Crystal	Case	Theory	Remark	Result
lone In adatom on stepped Au(111) at the B step (triangular microfacet)	-	transition-state theory on PBEsol with r2SCAN+rVV10's prefactor	the same calculation in r2SCAN+rVV10 missed its lab check on barriers	rate per path of descending the step by a hop (25 °C) 4.5e+08 s⁻¹; rate per path of descending the step by a hop (100 °C) 2e+09 s⁻¹; rate per path of descending the step by a hop (250 °C) 1.1e+10 s⁻¹; rate per path of descending the step by a hop (400 °C) 3e+10 s⁻¹
solid AlCe(OtBu)7	molecular crystal, space group R3, 1 formula unit per primitive cell	r2SCAN+rVV10//rev-vdW-DF2	the same calculation in rev-vdW-DF2 missed its lab check on differences between like compounds	static sublimation energy (no vibrations) 154.1 kJ/mol; sublimation enthalpy at 298 K 151.7 kJ/mol